{"formula": "NbCrGe", "sg": "P-62m", "xc": "GGA-PBEsol", "N(E) within ~0.2 eV of E_F [states/eV per atom]": 0.563}
{"formula": "C1 Ge1 Si2 (11-20) surface", "sg": "R3m", "case": "7.1 Å thick film", "xc": "PBE+D3", "N(E) within ~0.2 eV of E_F [states/eV per atom]": 0.191}